Crystal	Space group	Case	Functional	E_surf [J/m2]
orthorhombic HfPtGe2(100) surface	Pmn21, no. 31	5.8-Å-thick slab	PBE	1.3